MoTaSe₂Te₂ (space group P3m1, no. 156)
functional: optB88-vdW
average DOS within approximately ±0.2 eV of the Fermi level: 0.513 states/eV per atom

Co₄MoHf (space group F-43m, no. 216)
functional: DFT (PBEsol)
average DOS within approximately ±0.2 eV of the Fermi level: 1.590 states/eV per atom

SnNi₂Li (space group Fm-3m, no. 225), under biaxial strain of +2% in the (110) plane, other dimensions fixed
functional: DFT (PBE)
average DOS within approximately ±0.2 eV of the Fermi level: 0.661 states/eV per atom
average Fermi velocity: 5.049 10⁵ m/s
strain energy: 7.912 meV per atom
average in-plane stress (σxx + σyy)/2 (tensile > 0): 4.582 GPa

Nb₂TiHf₂N₅ (space group Immm, no. 71)
functional: DFT (PBEsol)
average DOS within approximately ±0.2 eV of the Fermi level: 0.434 states/eV per atom